Calculated properties

Task: estimate the ωB97X-D3(BJ) result for the protonolysis reaction ScBr<sub>3</sub>(g) + CH<sub>3</sub>CH<sub>2</sub>OH(g) → Sc(CH<sub>3</sub>CH<sub>2</sub>O)Br<sub>2</sub>(g) + HBr(g).
Answer: reacting Sc-Br bond length in reactant 1 2.41 Å, Mayer bond order of the reacting Sc-Br bond in the first reactant 1.12, Sc Hirshfeld charge (first reactant) 0.59 e, r(H-O) for the reacting bond of reactant 2 0.96 Å and Mayer bond order of the reacting H-O bond in the second reactant 0.98